formula & case & method & remark & result \\
\hline
amorphous In-Zn oxide (In:Zn = 1:2) & O atom (bonded to 2 In and 2 Zn; 2.96 Å from the defect) at an O vacancy holding one H (charge -1; as H on metal; the missing O was bonded to 4 Zn; nearest metals Zn at 1.7 Å, Zn at 1.7 Å, Zn at 1.9 Å, Zn at 2.3 Å and Zn at 3.2 Å) & HSE06 on r2SCAN geometries & such values missed their lab check; a learned potential made the glass; it may ionize in a larger cell; metals trap two of the electrons, and in HSE06 such forms are almost never as stable as charge +1 & quadrupole coupling C_Q of ¹⁷O -2.99 MHz \\
a-GaZnO (Ga:Zn = 1:1) & O atom (bonded to 1 Ga and 2 Zn; 3.81 Å from the defect) at an O vacancy with one H 3.9 Å away (charge -1; as H on metal; the missing O was bonded to 3 Ga; the metals nearest to the vacant site are Ga at 1.3 Å, Ga at 1.5 Å, Zn at 1.8 Å, Zn at 3.2 Å and Zn at 3.3 Å) & LAK on r2SCAN geometries & such values missed their lab check; a learned potential made the glass; metals trap two of the electrons & quadrupole coupling C_Q of ¹⁷O 4.07 MHz \\
a-InGaO (In:Ga = 1:1) & O atom (bonded to 1 In and 2 Ga; 2.54 Å from the defect) at an O vacancy (charge +2; the missing O was bonded to 3 In and 1 Ga; nearest metals In at 2.1 Å, Ga at 2.2 Å, In at 2.3 Å, In at 2.6 Å and Ga at 3.4 Å) & LAK on r2SCAN geometries & such values missed their lab check; a learned potential made the glass & quadrupole coupling C_Q of ¹⁷O 5.22 MHz \\
a-InZnO (In:Zn = 1:5) & O atom (bonded to 1 In and 3 Zn at 1.98 to 2.13 Å) (the lower in coupling of 2 such), defect-free, quenched sample 6 & DFT-r2SCAN & such values missed their lab check; a learned potential made the glass; the sign means little, as η is near 1 & quadrupole coupling C_Q of ¹⁷O 1.04 MHz; field-gradient asymmetry η 0.94 \\
a-InGaO (In:Ga = 1:5) & O atom (bonded to 3 Ga at 1.83 to 2.02 Å), defect-free, quenched sample 4 & HSE06 on r2SCAN geometries & such values missed their lab check; a learned potential made the glass & quadrupole coupling C_Q of ¹⁷O 5.90 MHz \\
amorphous InGaZnO4 (cooled at 270 K/ps) & O atom (bonded to 1 In, 1 Ga and 1 Zn; 3.92 Å from the defect) at an O vacancy with one H 4.0 Å away (charge -1; as H on metal; the missing O was bonded to 2 In and 1 Ga; the metals nearest to the vacant site are Zn at 1.7 Å, In at 2.0 Å, In at 2.5 Å, Zn at 3.0 Å and Ga at 3.5 Å) & LAK on r2SCAN geometries & such values missed their lab check; a learned potential made the glass; it may ionize in a larger cell; metals trap two of the electrons, and in HSE06 such forms are almost never as stable as charge +1 & quadrupole coupling C_Q of ¹⁷O 3.92 MHz \\
a-In$_{2}$O$_{3}$ & O atom (bonded to 4 In; 3.62 Å from the defect) at interstitial H (charge -1; as a hydroxyl; nearest metals In at 2.5 Å, In at 2.7 Å, In at 2.8 Å, In at 2.9 Å and In at 2.9 Å) & LAK on r2SCAN geometries & such values missed their lab check; a learned potential made the glass; it may ionize in a larger cell; metals trap two of the electrons, and in HSE06 such forms are almost never as stable as charge +1; includes a lasting rearrangement of the glass & quadrupole coupling C_Q of ¹⁷O 1.95 MHz \\
amorphous In-Ga oxide (In:Ga = 3:1) & O atom (bonded to 2 In and 1 Ga at 1.88 to 2.11 Å), defect-free, quenched sample 6 & HSE06 on r2SCAN geometries & such values missed their lab check; a learned potential made the glass & quadrupole coupling C_Q of ¹⁷O 4.56 MHz \\
a-GaZnO (Ga:Zn = 5:1) & O atom (bonded to 3 Ga; 3.07 Å from the defect) at an O vacancy holding one H (charge +1; as H on metal; the missing O was bonded to 3 Ga; nearest metals Ga at 1.9 Å, Ga at 2.0 Å, Ga at 2.1 Å, Ga at 3.0 Å and Ga at 3.5 Å) & DFT-r2SCAN & such values missed their lab check; a learned potential made the glass & quadrupole coupling C_Q of ¹⁷O 2.32 MHz; field-gradient asymmetry η 0.55 \\
a-InGaZnO (In:Ga:Zn = 3:2:1) & O atom (bonded to 3 In; 2.99 Å from the defect) at an O vacancy (charge +2; the missing O was bonded to 4 In; nearest metals In at 2.3 Å, In at 2.5 Å, In at 2.6 Å, In at 2.9 Å and In at 3.2 Å) & HSE06 on r2SCAN geometries & such values missed their lab check; a learned potential made the glass; the sign means little, as η is near 1 & quadrupole coupling C_Q of ¹⁷O 5.29 MHz \\
a-InGaZnO (In:Ga:Zn = 2:3:1) & O atom (bonded to 2 In and 1 Zn; 2.91 Å from the defect) at an O vacancy with one H 2.6 Å away (charge -1; as H on metal; the missing O was bonded to 3 In; the metals nearest to the vacant site are In at 1.5 Å, In at 2.0 Å, In at 2.3 Å, Ga at 3.1 Å and Zn at 3.2 Å) & LAK on r2SCAN geometries & such values missed their lab check; a learned potential made the glass; metals trap two of the electrons, and in HSE06 such forms are almost never as stable as charge +1 & quadrupole coupling C_Q of ¹⁷O 4.78 MHz \\
a-InZnO (In:Zn = 2:1) & O atom (of a hydroxyl; neighbours In at 2.07 Å (which has 5 O), In at 2.15 Å (6 O); H at 0.989 Å; 0.99 Å from the defect) at interstitial H (charge +1; as a hydroxyl; nearest metals Zn at 2.4 Å, In at 2.6 Å, In at 2.7 Å, In at 2.7 Å and Zn at 3.0 Å) & LAK on r2SCAN geometries & such values missed their lab check; a learned potential made the glass; includes a lasting rearrangement of the glass; the sign means little, as η is near 1 & quadrupole coupling C_Q of ¹⁷O 5.82 MHz; field-gradient asymmetry η 1 \\
a-InGaZnO (In:Ga:Zn = 1:4:1) & O atom (bonded to 1 In, 2 Ga and 1 Zn; 3.37 Å from the defect) at interstitial H (charge -1; as a hydroxyl; nearest metals Ga at 2.4 Å, In at 2.7 Å, Ga at 3.0 Å, Ga at 3.3 Å and Ga at 3.4 Å) & LAK on r2SCAN geometries & such values missed their lab check; a learned potential made the glass; metals trap two of the electrons, and in HSE06 such forms are almost never as stable as charge +1; includes a lasting rearrangement of the glass; the sign means little, as η is near 1 & quadrupole coupling C_Q of ¹⁷O 2.08 MHz \\
a-InGaO (In:Ga = 1:2) & O atom (bonded to 1 In and 3 Ga; 3.88 Å from the defect) at an O vacancy (charge +2; the missing O was bonded to 2 In and 2 Ga; nearest metals In at 2.0 Å, Ga at 2.3 Å, Ga at 2.4 Å, In at 2.5 Å and In at 3.5 Å) & DFT-r2SCAN & such values missed their lab check; a learned potential made the glass & quadrupole coupling C_Q of ¹⁷O 2.92 MHz; field-gradient asymmetry η 0.63 \\
amorphous In-Ga-Zn oxide (In:Ga:Zn = 1:3:6) & O atom (bonded to 1 In and 3 Zn; 2.85 Å from the defect) at an O vacancy (charge +2; the missing O was bonded to 3 In and 1 Zn; nearest metals Zn at 2.4 Å, In at 2.4 Å, In at 2.5 Å, In at 2.7 Å and In at 2.9 Å) & DFT-r2SCAN & such values missed their lab check; a learned potential made the glass; includes a lasting rearrangement of the glass & quadrupole coupling C_Q of ¹⁷O -2.14 MHz; field-gradient asymmetry η 0.25 \\
a-InGaZnO (In:Ga:Zn = 3:1:1) & O atom (bonded to 2 In and 2 Zn at 1.91 to 2.24 Å), defect-free, quenched sample 8 & HSE06 on r2SCAN geometries & such values missed their lab check; a learned potential made the glass & quadrupole coupling C_Q of ¹⁷O 2.49 MHz \\
a-GaZnO (Ga:Zn = 2:1) & O atom (bonded to 3 Ga at 1.84 to 1.95 Å), defect-free, quenched sample 5 & DFT-r2SCAN & such values missed their lab check; a learned potential made the glass & quadrupole coupling C_Q of ¹⁷O 5.88 MHz; field-gradient asymmetry η 0.10 \\
a-InGaZnO (In:Ga:Zn = 2:1:1) & O atom (bonded to 2 In and 1 Ga; to 3 In and 1 Ga without the defect; 2.70 Å from the defect) at an O vacancy holding two H (charge 0; as two H on metals; the missing O was bonded to 3 In; nearest metals In at 1.9 Å, In at 2.1 Å, In at 2.3 Å, In at 3.1 Å and Ga at 3.4 Å) & HSE06 on r2SCAN geometries & such values missed their lab check; a learned potential made the glass & quadrupole coupling C_Q of ¹⁷O 4.01 MHz \\
a-InGaZnO (In:Ga:Zn = 4:1:1) & O atom (bonded to 3 In; 2.70 Å from the defect) at an O vacancy holding two H (charge 0; as two H on metals; the missing O was bonded to 3 In; nearest metals In at 2.1 Å, In at 2.2 Å, In at 2.2 Å, In at 3.0 Å and In at 3.4 Å) & HSE06 on r2SCAN geometries & such values missed their lab check; a learned potential made the glass & quadrupole coupling C_Q of ¹⁷O 4.49 MHz \\
a-InGaO (In:Ga = 2:1) & O atom (bonded to 3 In and 1 Ga; 3.29 Å from the defect) at an O vacancy (charge +2; the missing O was bonded to 3 In and 1 Ga; nearest metals In at 2.4 Å, Ga at 2.5 Å, In at 2.5 Å, In at 2.6 Å and Ga at 3.3 Å) & DFT-r2SCAN & such values missed their lab check; a learned potential made the glass; includes a lasting rearrangement of the glass & quadrupole coupling C_Q of ¹⁷O 3.55 MHz; field-gradient asymmetry η 0.31 \\
amorphous In-Ga-Zn oxide (In:Ga:Zn = 1:1:2) & O atom (bonded to 2 In, 1 Ga and 1 Zn; 3.59 Å from the defect) at interstitial H (charge -1; as a hydroxyl; nearest metals Zn at 2.5 Å, Zn at 2.6 Å, Zn at 2.6 Å, Zn at 2.6 Å and In at 2.7 Å) & HSE06 on r2SCAN geometries & such values missed their lab check; a learned potential made the glass; it may ionize in a larger cell; metals trap two of the electrons, and in HSE06 such forms are almost never as stable as charge +1; includes a lasting rearrangement of the glass & quadrupole coupling C_Q of ¹⁷O 2.75 MHz \\
amorphous In-Ga-Zn oxide (In:Ga:Zn = 1:1:4) & O atom (bonded to 1 Ga and 2 Zn at 1.79 to 1.95 Å), defect-free, quenched sample 6 & DFT-r2SCAN & such values missed their lab check; a learned potential made the glass & quadrupole coupling C_Q of ¹⁷O 4.80 MHz; field-gradient asymmetry η 0.63 \\
a-InGaZnO (In:Ga:Zn = 2:1:2) & O atom (bonded to 2 In and 2 Zn at 1.95 to 2.21 Å), defect-free, quenched sample 6 & HSE06 on r2SCAN geometries & such values missed their lab check; a learned potential made the glass & quadrupole coupling C_Q of ¹⁷O 1.49 MHz \\
a-Ga$_{2}$O$_{3}$ & O atom (bonded to 3 Ga at 1.78 to 1.96 Å), defect-free, quenched sample 5 & HSE06 on r2SCAN geometries & such values missed their lab check; a learned potential made the glass & quadrupole coupling C_Q of ¹⁷O 5.02 MHz \\
a-InGaZnO (In:Ga:Zn = 2:1:3) & O atom (bonded to 2 Ga and 1 Zn; 4.00 Å from the defect) at an O vacancy (charge +2; the missing O was bonded to 2 In and 2 Zn; nearest metals Zn at 2.1 Å, In at 2.3 Å, In at 2.3 Å, Zn at 2.4 Å and Zn at 3.5 Å) & HSE06 on r2SCAN geometries & such values missed their lab check; a learned potential made the glass & quadrupole coupling C_Q of ¹⁷O 5.11 MHz \\
a-GaZnO (Ga:Zn = 1:2) & O atom (bonded to 1 Ga and 2 Zn at 1.79 to 1.97 Å), defect-free, quenched sample 3 & DFT-r2SCAN & such values missed their lab check; a learned potential made the glass & quadrupole coupling C_Q of ¹⁷O 3.32 MHz; field-gradient asymmetry η 0.57 \\
a-InGaZnO (In:Ga:Zn = 1:2:1) & O atom (bonded to 1 In, 1 Ga and 1 Zn; 2.12 Å from the defect) at interstitial H (charge -1; as a hydroxyl; nearest metals Ga at 2.4 Å, Ga at 2.4 Å, In at 2.8 Å, Ga at 2.9 Å and Ga at 3.0 Å) & DFT-r2SCAN & such values missed their lab check; a learned potential made the glass; it may ionize in a larger cell; metals trap two of the electrons, and in HSE06 such forms are almost never as stable as charge +1; includes a lasting rearrangement of the glass & quadrupole coupling C_Q of ¹⁷O -3.17 MHz; field-gradient asymmetry η 0.26 \\
a-InZnO (In:Zn = 5:1) & O atom (bonded to 1 In and 2 Zn at 1.92 to 2.04 Å), defect-free, quenched sample 7 & DFT-r2SCAN & such values missed their lab check; a learned potential made the glass & quadrupole coupling C_Q of ¹⁷O -2.84 MHz; field-gradient asymmetry η 0.50 \\
amorphous Ga-Zn oxide (Ga:Zn = 1:5) & O atom (bonded to 2 Ga and 1 Zn; 3.37 Å from the defect) at interstitial H (charge +1; as a hydroxyl; nearest metals Zn at 2.4 Å, Zn at 2.6 Å, Zn at 3.1 Å, Ga at 3.1 Å and Zn at 3.1 Å) & HSE06 on r2SCAN geometries & such values missed their lab check; a learned potential made the glass & quadrupole coupling C_Q of ¹⁷O 5.49 MHz \\